Calculated properties

We ran SCAN on Sr5Pb3 (I4/mmm) (remark: doubtful: it includes the strain energy of another functional's geometry) and found that its ΔE_mix vs. Fm3̄m Sr and Fm3̄m Pb is -490.6 meV atom⁻¹.